Computed values

GGA-PBEsol predicts that a Nb dopant on a W site in MoPt2-type WPt₂ (sublattice concentration 1/9) has a DOS near EF (about ±0.4 eV) of 0.509 states/eV per atom.
GGA-PBEsol gives a Ga dopant on a Si site (10-fold site) in CoNiSi₄ [Pmmn] (sublattice concentration 1/16) a DOS near EF (about ±0.4 eV) of 0.229 states/eV per atom.
r²SCAN predicts that a C dopant on a N site in MoN [P6₃/mmc] (sublattice concentration 1/16) has a DOS near EF (about ±0.4 eV) of 0.369 states/eV per atom.
rev-vdW-DF2 gives an As dopant on a Se site (next to 2 Hf and 1 Ta) in HfZrTa₂Se₈ [P2/m] (As doping level: 12.5%) a DOS near EF (about ±0.4 eV) of 0.359 states/eV per atom.
r2SCAN+rVV10 predicts that a neutral Pd antisite on the La site in LaPd₂As₂ [I4/mmm] (25 atoms per supercell) has a DOS near EF (about ±0.4 eV) of 0.407 states/eV per atom.
GFN1-xTB (tight binding) predicts that a neutral Sn vacancy in SnSi₃Ge₄ [R3m] (32 atoms per supercell) has a DOS near EF (about ±0.4 eV) of 0.285 states/eV per atom.
GGA-PBE predicts that HfFePb [P6̄2m] has a DOS near EF (about ±0.4 eV) of 0.844 states/eV per atom, a spin polarization near EF of -10.66 % and a maximum site-projected spin moment of 1.642 Bohr magnetons.
PBE+D3(BJ) predicts that a neutral S vacancy (site 4 of 6) in Nb₂S₃Se [P3m1] (36 atoms per supercell) (remark: doubtful) has a DOS near EF (about ±0.4 eV) of 0.634 states/eV per atom.
GGA-PBEsol predicts that an Al dopant on a Si site (next to 4 Ge) in Si₃CGe₂ [I4̄m2] (Al doping level: 6.67%) has a DOS near EF (about ±0.4 eV) of 0.194 states/eV per atom.
revPBE predicts that the neutral O interstitial in Ti₂CN [R3̄m] (28 atoms per supercell) has a DOS near EF (about ±0.4 eV) of 0.309 states/eV per atom.
GGA-PBEsol gives Hf₃TiCN₃ [Cm] a DOS near EF (about ±0.4 eV) of 0.300 states/eV per atom.
GGA-PBEsol gives a neutral Ta-on-Ti antisite (site 2 of 3) in TaTi3Si4 [Pmmm] (32-atom cell) a DOS near EF (about ±0.4 eV) of 0.577 states/eV per atom.
r²SCAN predicts that an As dopant on a Si site (next to 2 Si, 3 Ti and 4 Zr) in ZrTiSi₂ [Pmc2₁] (sublattice concentration 1/16) has a DOS near EF (about ±0.4 eV) of 0.351 states/eV per atom.
rSCAN predicts that La₃Pd₂ [R3̄] has a DOS near EF (about ±0.4 eV) of 0.999 states/eV per atom.
DFT-LDA gives a neutral Mo vacancy (site 1 of 3) in TiMo3S4Se4 [Pmm2] (24-atom cell) a DOS near EF (about ±0.4 eV) of 0.184 states/eV per atom.
r2SCAN+rVV10 gives a Cl dopant on a Se site (site 4 of 4) in TaWSe₄ [P3̄m1] (sublattice concentration 1/24) a DOS near EF (about ±0.4 eV) of 0.321 states/eV per atom.